Calculated properties

The (10-10) surface of Ag3HgAl2 (space group P-6m2) was studied in r²SCAN, where its surface energy per unit area equals 0.7 J m⁻².

Within r²SCAN, Ni₁₃Ca₃Sr (space group R3m) is found to have an elongation of the Wulff polyhedron of 1, a flatness of the Wulff polyhedron of 2.9, an area fraction of the dominant facet family in the Wulff shape of 60 %, a Wulff-shape surface energy Σγ_hkl A_hkl/ΣA_hkl of 0.84 J m⁻² and a formation energy of a 5 nm nanoparticle of 0.131 eV/atom.

tri-α-PbO2-type zinc tantalate was studied in r²SCAN, where its E_form equals -2.8 eV/atom.

Within r2SCAN+rVV10, CaPb2O2Br2 (space group Pnma) is found to have a V/N of 24 Å^3/atom.